First-principles data

a learned potential, on slabs that it relaxed and DFT didn't predicts that tetragonal ScV2O4 in I41/amd, #141 has a mean surface energy γ of the equilibrium morphology (slabs relaxed by ML force field, not by DFT) of 1.28 J m⁻², a fractional contribution of the dominant facet family to the Wulff surface area, using MLFF-relaxed rather than DFT-relaxed slabs of 61 %, an equilibrium morphology flatness from MLFF-optimised slabs without DFT re-optimisation of 1.03, a Wulff shape elongation (MLIP-relaxed slabs, no DFT relaxation) of 1 and a Wulff shape sphericity (MLIP-relaxed slabs, no DFT relaxation) of 0.83.
a learned potential, on slabs that it relaxed and DFT didn't predicts that tetragonal Ca3Ga2Sn3O12 in I41/acd, #142 has a mean surface energy γ of the equilibrium morphology (slabs relaxed by ML force field, not by DFT) of 1.65 J m⁻², a fractional contribution of the dominant facet family to the Wulff surface area, using MLFF-relaxed rather than DFT-relaxed slabs of 28 %, an equilibrium morphology flatness from MLFF-optimised slabs without DFT re-optimisation of 1, a Wulff shape elongation (MLIP-relaxed slabs, no DFT relaxation) of 1.037 and a Wulff shape sphericity (MLIP-relaxed slabs, no DFT relaxation) of 0.96.
a learned potential, on slabs that it relaxed and DFT didn't gives mu-Nb6Fe7 a mean surface energy γ of the equilibrium morphology (slabs relaxed by ML force field, not by DFT) of 3.00 J m⁻², a fractional contribution of the dominant facet family to the Wulff surface area, using MLFF-relaxed rather than DFT-relaxed slabs of 16 %, an equilibrium morphology flatness from MLFF-optimised slabs without DFT re-optimisation of 1.011, a Wulff shape elongation (MLIP-relaxed slabs, no DFT relaxation) of 1 and a Wulff shape sphericity (MLIP-relaxed slabs, no DFT relaxation) of 0.99.
a learned potential, on slabs that it relaxed and DFT didn't gives Zr2NiP in P21/m a mean surface energy γ of the equilibrium morphology (slabs relaxed by ML force field, not by DFT) of 2.07 J m⁻², a fractional contribution of the dominant facet family to the Wulff surface area, using MLFF-relaxed rather than DFT-relaxed slabs of 29.9 %, an equilibrium morphology flatness from MLFF-optimised slabs without DFT re-optimisation of 1.01, a Wulff shape elongation (MLIP-relaxed slabs, no DFT relaxation) of 1.02 and a Wulff shape sphericity (MLIP-relaxed slabs, no DFT relaxation) of 0.93.
a learned potential, on slabs that it relaxed and DFT didn't predicts that orthorhombic Sc2ZnN in Cmcm, #63 has a mean surface energy γ of the equilibrium morphology (slabs relaxed by ML force field, not by DFT) of 1.65 J m⁻², a fractional contribution of the dominant facet family to the Wulff surface area, using MLFF-relaxed rather than DFT-relaxed slabs of 39 %, an equilibrium morphology flatness from MLFF-optimised slabs without DFT re-optimisation of 1.05, a Wulff shape elongation (MLIP-relaxed slabs, no DFT relaxation) of 1.07 and a Wulff shape sphericity (MLIP-relaxed slabs, no DFT relaxation) of 0.92.
a learned potential, on slabs that it relaxed and DFT didn't predicts that tetragonal Cu4SiP8 in I41/a, #88 has a mean surface energy γ of the equilibrium morphology (slabs relaxed by ML force field, not by DFT) of 1.08 J m⁻², a fractional contribution of the dominant facet family to the Wulff surface area, using MLFF-relaxed rather than DFT-relaxed slabs of 29 %, an equilibrium morphology flatness from MLFF-optimised slabs without DFT re-optimisation of 1.08, a Wulff shape elongation (MLIP-relaxed slabs, no DFT relaxation) of 1 and a Wulff shape sphericity (MLIP-relaxed slabs, no DFT relaxation) of 0.954.
a learned potential, on slabs that it relaxed and DFT didn't predicts that Ga2GeTe in P-4m2 has a mean surface energy γ of the equilibrium morphology (slabs relaxed by ML force field, not by DFT) of 0.78 J m⁻², a fractional contribution of the dominant facet family to the Wulff surface area, using MLFF-relaxed rather than DFT-relaxed slabs of 58 %, an equilibrium morphology flatness from MLFF-optimised slabs without DFT re-optimisation of 1.147, a Wulff shape elongation (MLIP-relaxed slabs, no DFT relaxation) of 1 and a Wulff shape sphericity (MLIP-relaxed slabs, no DFT relaxation) of 0.94.
a learned potential, on slabs that it relaxed and DFT didn't gives Na4ZrS4 in P42/nmc (face: (0 0 1)) a mean surface energy γ of the equilibrium morphology (slabs relaxed by ML force field, not by DFT) of 0.33 J m⁻², a fractional contribution of the dominant facet family to the Wulff surface area, using MLFF-relaxed rather than DFT-relaxed slabs of 71 %, an equilibrium morphology flatness from MLFF-optimised slabs without DFT re-optimisation of 1, a Wulff shape elongation (MLIP-relaxed slabs, no DFT relaxation) of 1.75, a Wulff shape sphericity (MLIP-relaxed slabs, no DFT relaxation) of 0.83 and a relative area of the {001} form in the equilibrium morphology (slabs optimised with a machine-learning force field, not by DFT) of 0.00 %.
a learned potential, on slabs that it relaxed and DFT didn't predicts that tetragonal Cu2HgO4 in I41/a, #88 has a mean surface energy γ of the equilibrium morphology (slabs relaxed by ML force field, not by DFT) of 1.275 J m⁻², a fractional contribution of the dominant facet family to the Wulff surface area, using MLFF-relaxed rather than DFT-relaxed slabs of 32 %, an equilibrium morphology flatness from MLFF-optimised slabs without DFT re-optimisation of 1, a Wulff shape elongation (MLIP-relaxed slabs, no DFT relaxation) of 1.21 and a Wulff shape sphericity (MLIP-relaxed slabs, no DFT relaxation) of 0.96.
a learned potential, on slabs that it relaxed and DFT didn't gives rhombohedral CrF3 (chromium trifluoride) in R-3c, #167 a mean surface energy γ of the equilibrium morphology (slabs relaxed by ML force field, not by DFT) of 1.16 J m⁻², a fractional contribution of the dominant facet family to the Wulff surface area, using MLFF-relaxed rather than DFT-relaxed slabs of 45 %, an equilibrium morphology flatness from MLFF-optimised slabs without DFT re-optimisation of 1, a Wulff shape elongation (MLIP-relaxed slabs, no DFT relaxation) of 1.04 and a Wulff shape sphericity (MLIP-relaxed slabs, no DFT relaxation) of 0.92.
a learned potential, on slabs that it relaxed and DFT didn't predicts that monoclinic RbGaSe3 in P21/c, #14 has a mean surface energy γ of the equilibrium morphology (slabs relaxed by ML force field, not by DFT) of 0.23 J m⁻², a fractional contribution of the dominant facet family to the Wulff surface area, using MLFF-relaxed rather than DFT-relaxed slabs of 47 %, an equilibrium morphology flatness from MLFF-optimised slabs without DFT re-optimisation of 1.12, a Wulff shape elongation (MLIP-relaxed slabs, no DFT relaxation) of 2.67 and a Wulff shape sphericity (MLIP-relaxed slabs, no DFT relaxation) of 0.813.
a learned potential, on slabs that it relaxed and DFT didn't gives monoclinic CaBiO2Cl in P21/m, #11 a mean surface energy γ of the equilibrium morphology (slabs relaxed by ML force field, not by DFT) of 0.54 J m⁻², a fractional contribution of the dominant facet family to the Wulff surface area, using MLFF-relaxed rather than DFT-relaxed slabs of 29 %, an equilibrium morphology flatness from MLFF-optimised slabs without DFT re-optimisation of 1.63, a Wulff shape elongation (MLIP-relaxed slabs, no DFT relaxation) of 1.174 and a Wulff shape sphericity (MLIP-relaxed slabs, no DFT relaxation) of 0.85.